Calculations on the (100) surface of MgBeSi (space group F-43m) with r²SCAN yield a γ_surf of 1.3 J/m2.
Calculations on K2SeI6 (space group P21/c) with r²SCAN+rVV10 yield a mean atomic volume of 39 Å³/atom.
Calculations on Ni₂Mn₃O₈ (space group Pmn2₁, orthorhombic) with r²SCAN yield a calculated direct band gap of 1.42 eV.
Calculations on Gd₂CrTiO₆ (space group P2₁/c, monoclinic) with r²SCAN+U (remark: the magnetic order is undecided) yield a net spin moment of 1.0 μB per atom.
Calculations on Mn2GeSe5 (space group C2221) with HSE06+D3 yield a net spin moment of 0.0 μB per atom.
Calculations on Na₁₂Co₄O(CO₃)₈Cl₃ (space group P1̄, triclinic) with r²SCAN+U (remark: the magnetic order is undecided) yield a net spin moment of 0.1 μB per atom.
With r²SCAN, we obtain for VNi₅Si₃ (space group Pnma, orthorhombic) a mean atomic volume of 12 Å³/atom.
With r²SCAN+U, we obtain for Li₂VO₂F (space group Cmcm, orthorhombic) a site magnetic moment (max.) of 1.50 μB, a μ0M of 0.00 T and an E(lowest non-FM order) − E(FM) of -74 meV per magnetic atom.
With r²SCAN, we obtain for BaRuI₆ (space group P1̄, triclinic) a mean atomic volume of 43 Å³/atom.
With r²SCAN, we obtain for RuSiO₄ (space group I4₁md, tetragonal) a shear modulus of elasticity of 155 GPa and a Young's modulus of 394 GPa.
With r²SCAN+DMFT at 600 K with a fixed double counting, paramagnetic, we obtain for Ti₅Fe₄Ru (space group P4/m, tetragonal) (double counting: fixed, bands: r2scan, kelvin: 600) a paramagnetic DMFT band gap of 0.0 eV, a m*/m_DFT from DMFT of 1.15, a DMFT-calculated electronic heat capacity coefficient per f.u. of 5.5 mJ/(mol K²), a largest long-lived local moment along one axis in paramagnetic DMFT of 0.05 μB and a largest single-axis instantaneous local moment from dynamical mean-field theory of 1.58 μB.
Calculations on the (0 1 0) Zr₄V₃CrAs₄ surface (space group P2₁/m, monoclinic) with r²SCAN yield an E_vac − EF of 3.9 eV.
With r²SCAN, we obtain for AuTaO₄ (space group C2/c, monoclinic) a density of 7.27 g/cm3, a signed distance to the hull of all other phases (positive above) of 200 meV/atom and an E_coh of 5.45 eV/atom.
Calculations on Ca₃MoO₅ (space group C2/m, monoclinic) with r²SCAN yield a site magnetic moment (max.) of 0.47 μB, a μ0M of 0.00 T and an E(lowest non-FM order) − E(FM) of -5 meV per magnetic atom.
With r²SCAN+DMFT at 600 K, paramagnetic, we obtain for La₃V₄O₁₂ (space group P4₂/mmc, tetragonal) (double counting: following, bands: r2scan, kelvin: 600) a paramagnetic DMFT band gap of 0.0 eV, a largest long-lived local moment along one axis in paramagnetic DMFT of 0.68 μB and a largest single-axis instantaneous local moment from dynamical mean-field theory of 1.63 μB.
With G0W0 from HSE06, we obtain for CaCuO2 (space group P4/mmm) a spin-conserving Eg^dir (G0W0/HSE06) of 3.87 eV, an exchange splitting of the conduction band minimum from G0W0 on top of HSE06 of 0.00 eV, a QP energy gap Eg from HSE06-based G0W0 of 3.23 eV and an exchange splitting of the valence band maximum from G0W0 on top of HSE06 of 0.00 eV. When it is measured, the band gap is 1.5 eV.